Calculated properties

DFT (PBE) gives CoIrPt4Ni2Si8 (Cm, #8) a computed band-gap energy of 0.00 eV.